Calculated properties

With HSE06@PBE, we obtain for the (010) surface of AgTlTe (Pnma) (4.9 Å film) (remark: doubtful: the cells may differ in a second way, such as a distortion that only some of them made, so their differences needn't come from the stated change) a calculated band-gap energy of 1.10 eV.